When O substituting for one Al atom at a depth of 5.7 Å in Al-terminated NiAl(100) (optimized geometry has O off its nominal site) is calculated with BEEF-vdW on rescaled rev-vdW-DF2 geometries (remark: the same calculation in rev-vdW-DF2 missed its lab check on pure metals; the clean slab may be magnetic), the ΔE for host + H2O(g) → host with O replacing one Al + H2(g) + Al(s) is 3.78 eV.
When the band of the Ru-N stretch of NH2 bonded to N and Ru (mixed with the skeletal bend at NH bonded to N and two Ru; one mode per cell) at the reacting site after the step N2H4 → NHNH2* + H* (N2H4 dissociates at a bond to H) on clean Ru(0001) (simulation cell of 1.0 nm²) is calculated with r2SCAN+rVV10 (remark: not checked against measurements; the product may have lower forms), the out-of-plane IR intensity per cell is 0.2 km/mol.
We ran HSE06 on r2SCAN geometries on an In atom (bonded to 6 O; 2.37 Å from the defect) at an O vacancy (charge +2; the missing O was bonded to 3 In and 1 Zn; nearest metals In at 1.8 Å, Zn at 2.2 Å, In at 2.4 Å, In at 2.6 Å and Zn at 3.3 Å) in InGaZnO4 quenched into the amorphous state at 270 K ps⁻¹ (remark: such values missed their lab check, which had only other elements; a learned potential made the glass; includes a lasting rearrangement of the glass) and found that its C_Q (e²qQ/h) of ¹¹⁵In is 321 MHz.
When the elementary step SiF3* + * → SiF2* + F* on W(110) is calculated with r2SCAN+rVV10//rev-vdW-DF2 (remark: the same calculation in rev-vdW-DF2 missed its lab check), the activation energy (Ea) relative to the adsorbed reactant state is 0.66 eV.